First-principles data

## intermetallic Sr6Pd2Cu in C2/m
r2SCAN+rVV10 results
L* (CIELAB colour): 79
a*: 4
b* coordinate in CIELAB colour space: 17
chroma C*: 18